First-principles data

## R3m InGaZnO$_{4}$ with 25% of the In atoms replaced by Tl (3.1×10²¹ cm⁻³), Ga and Zn ordered into separate layers, periodic impurities in the neutral charge state, lattice vectors from r2SCAN before doping, SOC off
r2SCAN results
remark: not checked against measurements
mean energy of the Tl s level in the conduction band (above the valence band edge): 3.79 eV
bottom of the Tl s level in the conduction band (above the valence band edge): 3.15 eV
top of the Tl s level in the conduction band (above the valence band edge): 4.40 eV
filling of the Tl s level in the conduction band: 0.0 %
share on Tl of the Tl s level in the conduction band: 34 %

## gas-phase reaction Ru(acac)3 → Ru(acac)2(CH3) + CH3C(O)CHCO, acac: acetylacetonate
ωB97M-V//PBE0-D3(BJ) results
remark: not checked against measurements
ΔH_298K of reaction: 238.2 kJ mol⁻¹

## wurtzite AlN (P63mc), Ru on Al's site, net spin 0 μB at charge +1 and 1 μB at charge 0
r2SCAN results
remark: such values missed their lab check
energy released on relaxing charge state +1 from the equilibrium geometry of charge state 0 to its own: 0.72 eV
Huang–Rhys factor on the q = +1 potential energy surface, starting from the q = 0 structure: 11
effective vibrational quantum ħΩ at charge +1 along the generalized coordinate Q between charge states +1 and 0: 56 meV
energy released on relaxing charge state 0 from the equilibrium geometry of charge state +1 to its own: 0.73 eV
Huang–Rhys factor on the q = 0 potential energy surface, starting from the q = +1 structure: 11
effective vibrational quantum ħΩ at charge 0 along the generalized coordinate Q between charge states +1 and 0: 55 meV

## the gas-phase dissociative electron attachment e⁻ + InH(NH3) → In(NH3)⁻ (as loosely held pieces) + H
CCSD(T)//ωB97X-D3(BJ) results
remark: not checked against measurements
thermochemical reaction threshold ΔE(0 K): 2.37 eV

## gaseous Al(NH3)⁻, triplet, in loosely held pieces, anion of: amminealuminium
r2SCAN-D4//ωB97X-D3(BJ) results
remark: the singlet is spin-contaminated, so the true gap is probably about twice this
ΔE(triplet → singlet) excluding zero-point energy: 0.12 eV

## amorphous InGaZnO4, Ga atom (neighbours O at 1.89, 1.91, 1.96, 1.98 and 2.13 Å; nearest metal Ga at 3.14 Å), defect-free, quenched sample 5
LAK ΔSCF on r2SCAN geometries results
remark: not checked against measurements; a learned potential made the glass
Ga 2p core-level shift (CLS) from the mean Ga binding energy in the pristine film: 0.43 eV

## polar orthorhombic (Pca2_1) Hf$_{0.5}$Zr$_{0.5}$O$_{2}$, Y on 3.12% of cation sites, Ga on 3.12% of cation sites, compensating O vacancies on 1.56% of O sites, no applied stress, one SQS realization with cell contents Hf$_{15}$Zr$_{15}$YGaO$_{63}$
LDA results
remark: not checked against measurements
bulk modulus (Voigt–Reuss–Hill average): 226 GPa
VRH shear modulus: 102 GPa

## aqueous conversion of [TaO(C3H2O4)(OH)2(H2O)]⁻ (distorted octahedral, singlet, ligand bound by 2 carboxyl O) to [TaO(C3H2O4)(OH)2]⁻ (square pyramidal, singlet, ligand bound by 2 carboxyl O), balanced by liquid water; ligand, in any protonation state: malonate
PBE0-D3(BJ)/SMD//B3LYP-D4 with no outer waters results
remark: not checked against measurements
change in standard Gibbs free energy at 25 °C: 6.6 kJ mol⁻¹

## amorphous indium gallium zinc oxide with an atomic ratio of In:Ga:Zn = 2:1:1, O atom (bonded to 3 In and 1 Ga; 2.41 Å from the defect) at interstitial H (charge -1; as a hydroxyl; nearest metals Zn at 2.5 Å, Zn at 2.6 Å, Ga at 2.7 Å, In at 2.8 Å and Ga at 3.0 Å)
HSE06 on r2SCAN geometries results
remark: such values missed their lab check; a learned potential made the glass; the structure isn't a minimum in HSE06; metals trap two of the electrons, and in HSE06 such forms are almost never as stable as charge +1; includes a lasting rearrangement of the glass
¹⁷O quadrupolar coupling constant C_Q: -4.64 MHz

## the aqueous cleavage of the Sc-O bond of Sc(OH)F(H2O)-OSc(OH)2(H2O) (a cluster model of Sc2O3) by HCl, 3 further explicit waters, etchant at 1 mol/L, its parts already together, a path on which the metal first binds the new group
ωB97M-V/SMD//B3LYP-D4 results
remark: this method missed its lab check; includes the metal's uptake of water; the metal may hold too few waters; forms with a further bridge, which can be much lower, were left out
E$_{elec}$(RC) rel. to isolated reactants: -210.3 kJ mol⁻¹
electronic energy ΔE of intermediate 1 (bond unbroken, new ligand other than H₂O on the metal centre) with respect to the free reactants: -203.6 kJ mol⁻¹
electronic energy of TS2 (2 H transfers) relative to the separated reactants: -144.9 kJ mol⁻¹
electronic energy, with respect to the isolated reactants, of the second intermediate with the bond unbroken and a new group other than H2O bound to the metal centre: -164.0 kJ mol⁻¹
relative electronic energy of TS3 (Sc-O scission, separated reactants set to zero): -150.4 kJ mol⁻¹
electronic energy of the product complex relative to the isolated reactants: -174.1 kJ mol⁻¹

## Pb-substituted polar orthorhombic HfO$_{2}$ with Pb on 9.38% of cation sites and 4.69% of the O sites vacant to compensate it, no applied stress, one SQS realization with cell contents Hf$_{29}$Pb$_{3}$O$_{61}$
LDA results
remark: not checked against measurements
bulk modulus (Voigt–Reuss–Hill average): 178 GPa
VRH shear modulus: 94 GPa

## the gas-phase reaction Sn(nPr)Cl3 → SnCl3 + nPr
a collision-limit estimate on PBE0-D3(BJ) results
remark: not checked against measurements
log10 of an upper bound on the high-pressure rate constant in s⁻¹ at 200 °C: -9.5
log10 of an upper bound on the high-pressure rate constant in s⁻¹ at 300 °C: -4.4
log10 of an upper bound on the high-pressure rate constant in s⁻¹ at 400 °C: -0.8

## a single Pt adatom on TiN(111), with a full layer of NH in the places of the next N, unreacted with the surface
PBEsol results
remark: the same calculation in r2SCAN+rVV10 missed its lab check; rests on an intact structure that is metastable against reacting with the surface; the program warned about an electronic state; an idealized termination
adatom adsorption energy vs. free atom, sign chosen so that positive means bound: 2.65 eV

## amorphous Al2O3 with 7.2 OH per nm², reaction O-H* + Hf(MeCp)2Me(OMe) → O-Hf(MeCp)2Me* + MeOH (Hf(MeCp)2Me(OMe) = methoxo(methyl)bis(methylcyclopentadienyl)hafnium), 2.22 nm² cell, gas at 10 Pa
transition-state theory on ωB97M-V//r2SCAN+rVV10 results
remark: r2SCAN+rVV10 missed its lab check on sticking probabilities; a lower path may exist; includes a rearrangement of the surface; one patch of a glass that a learned potential made; the slab has a lower form; with estimated vibrations
common logarithm of the net per-site reaction rate in s⁻¹ at 150 °C, competition from other reactions ignored: 3.4
common logarithm of the net per-site reaction rate in s⁻¹ at 250 °C, competition from other reactions ignored: 2.0
common logarithm of the net per-site reaction rate in s⁻¹ at 350 °C, competition from other reactions ignored: 0.9
common logarithm of the net per-site reaction rate in s⁻¹ at 450 °C, competition from other reactions ignored: 0.2

## molybdenum in place of an nickel atom in amorphous Ni$_{55}$W$_{45}$, site average
RPBE on r2SCAN geometries results
remark: not checked against measurements; a learned potential made the glass; only 2 sites gave a value; sites were chosen for an easy hop of the host's atom
attractive interaction energy with a neighbouring Ni vacancy (negative if repulsive): 0.00 eV

## YRu$_{2}$P$_{2}$ (I4/mmm), r2SCAN-optimized geometry
PBEsol results
v$_{F}$ (Fermi-surface average): 5.79 ×10⁵ m/s

## the gas-phase ion-pair formation e⁻ + PH → P⁺ + H⁻ + e⁻
ωB97M-V//ωB97X-D3(BJ) results
remark: not checked against measurements
thermochemical reaction threshold ΔE(0 K): 12.59 eV

## gaseous ZnMe(OEt), name: ethoxo(methyl)zinc
PBE0-D3(BJ)//ωB97X-D3(BJ) results
remark: not checked against measurements
IE_v: 9.12 eV
adiabatic IE: 8.73 eV

## reaction in which peracetic acid oxidizes the Ge–Si bond of the SiGe model cluster Ge(GeH$_{3}$)$_{2}$(OH)–SiH$_{3}$ in water, stepwise oxidation mechanism, 3 additional explicit waters, etchant concentration 1 mol/L
PBE0-D3(BJ)/SMD//B3LYP-D4 results
remark: this method missed its lab check; the vibrations don't confirm a saddle
Gibbs free energy of the first transition state (Si-O bond formation) relative to the separated reactants at 25 °C: 71.4 kJ mol⁻¹

## formation of WH(SiHCl$_{2}$)(CO)$_{5}$ from W(CO)$_{5}$ and SiH$_{2}$Cl$_{2}$ by gas-phase oxidative addition
ωB97M-V//ωB97X-D3(BJ) results
κ$_{Eckart}$ (highest TS, 100 °C): 1
κ$_{Eckart}$ (highest TS, 200 °C): 1
κ$_{Eckart}$ (highest TS, 300 °C): 1
κ$_{Eckart}$ (highest TS, 400 °C): 1

## GaAl7N8 (Cm), W on Al's site, an ordered alloy, on the 4b site with 4 N neighbours at a mean 1.89 Å
r2SCAN with HSE06 band edges results
remark: spin-orbit coupling matters here, and is left out; less sure for a partly filled d or f shell; the host's gap may be too narrow
(+/2+) charge transition level above the VBM: 2.30 eV
(+/2+) charge transition level below the CBM: 2.93 eV
(0/+) charge transition level above the VBM: 4.00 eV
(0/+) charge transition level below the CBM: 1.23 eV

## gaseous Mn(CO)2, name: dicarbonylmanganese
binary-encounter-Bethe (BEB) theory on Hartree-Fock orbitals with an ωB97M-V threshold results
remark: not checked against measurements; Hartree-Fock's electronic state may differ from DFT's
electron-impact TICS at 50 eV: 8.20 Å²
electron-impact TICS at 70 eV: 8.94 Å²
electron-impact TICS at 100 eV: 9.04 Å²
electron-impact TICS at 200 eV: 7.74 Å²
electron-impact TICS at 500 eV: 4.89 Å²
electron-impact TICS at 1000 eV: 3.07 Å²

## an O vacancy near the interface of amorphous SiO2 on amorphous InGaZnO4, 0.1 Å into the amorphous SiO2 from interface 2, total charge +1, reaction: H in the O vacancy → the vacancy + H on a nearby anion
HSE06 + transition-state theory with a kT/h prefactor results
remark: one path at one site in one model; may include a change elsewhere in the stack; not checked against measurements
log10 of the zero-point-energy-corrected forward reaction frequency in Hz (s⁻¹) at 125 °C: -8.9
log10 of the zero-point-energy-corrected forward reaction frequency in Hz (s⁻¹) at 400 °C: 0.2
log10 of the reverse-reaction rate per second with zero-point vibrational energy correction, 125 °C: -2.0
log10 of the reverse-reaction rate per second with zero-point vibrational energy correction, 400 °C: 4.3

## amorphous In-Ga-Zn oxide (In:Ga:Zn = 4:2:3), O atom (bonded to 1 In, 1 Ga and 1 Zn at 1.83 to 2.11 Å), defect-free, quenched sample 6
r2SCAN with semicore states results
remark: such values missed their lab check; a learned potential made the glass; the sign means little, as η is near 1
¹⁷O quadrupolar coupling constant C_Q: 4.55 MHz